amorphous solid Ni54Al36C10, melt-quench model, fixed atomic positions | PBEsol + Kubo-Greenwood (remark: the same calculation in r2SCAN missed its lab check on glasses; some light atoms bonded to each other; not fully relaxed; a learned potential made the glass) | ρ_res: 150 uOhm cm
4H-silicon carbide, complex of Ga at the Si position and Cl at the C position (Ga_Si–Cl_C), 4H polytype, charge 0, on the Si site with 4 C at 1.89 to 1.90 Å and the C site with 4 Si at 1.88 to 1.90 Å, atom: Ga with 3 C at 1.93 to 1.94 Å and 1 Cl at 2.35 Å, part of the defect | r2SCAN ΔSCF (remark: such values missed their lab check, which had only other elements) | Ga 2p core-level binding energy shift relative to substitutional Ga on the Si site in charge state -1: 1.40 eV | initial-state Ga 2p binding-energy shift with respect to the Ga_Si defect with charge -1: 1.37 eV | core-hole screening contribution to the Ga 2p binding-energy shift with respect to substitutional Ga_Si with charge -1: 0.03 eV